[DFT-HSE06] cubic Ni-Bi compound NiBi₂ (Pa3̄), (001)-oriented surface, 9.7 Å film (remark: doubtful: it includes the strain energy of another functional's geometry): specific surface energy = 0.33 J m-2
[DFT-r2SCAN] trigonal magnesium lanthanum silicide (Mg₆La₂Si₃) (P31m), neutral lanthanum vacancy (V_La), 66-atom cell: mean density of states in a window of roughly ±0.4 eV centred on EF = 0.275 states/eV per atom
[DFT (LDA)] Ga10Al6PSe13S2 (P3m1), far pair (remark: doubtful): net spin magnetic moment per cell = 0.094 μB
[DFT-PBEsol] monoclinic La₄FeOsRh₂Si₈ (Cm): atomic volume = 18.3 Å³ per atom